Calculated properties

GaP doped to 10^16.9 cm⁻³ with zinc and grown at 800 °C with the anion chemical potential a fraction 0.5 of the way from the anion-poor to the anion-rich limit; VASP (PBEsol with hybrid band edges); log10 of the hole concentration in cm⁻³: 16.88; common logarithm of the compensating charge per cubic centimetre: 13.08; chemical-potential supersaturation: -0.972 eV
CsPb4LaF12 (C2); r2SCAN meta-GGA; heat of formation: -3.0 eV per atom
NaRa3SbO6 (Cmcm); r2SCAN meta-GGA; computed bandgap: 1.6 eV
half-Heusler MgPtSb (F-43m), (110) surface; r2SCAN+rVV10; work function φ: 4.5 eV
Gd2CuAuPb2 (P3m1); r2SCAN meta-GGA; mass per unit volume: 11.39 g/cm^3; E_hull (compound itself excluded from the hull): 47 meV atom⁻¹; E_coh: 4.09 eV per atom; DOS at EF: 0.11 per eV per atom
Mg-MOF-74 with Ni substituted at 1 of the six metal sites and N on the linker rings; our DFT code (PBE-D4); −ΔE_ads(PH3): 95.8 kJ/mol; volumetric mass density: 0.988 g/cm^3; largest cavity diameter: 11.2 Å; limiting pore aperture: 10 Å
TbRu2P2 (I4/mmm); r2SCAN meta-GGA; mass per unit volume: 9.01 g/cm^3; E_hull (compound itself excluded from the hull): -31 meV atom⁻¹; DOS at EF: 0.37 per eV per atom
SrAl2B2O7 (Cmcm); r2SCAN meta-GGA; heat of formation: -3.1 eV per atom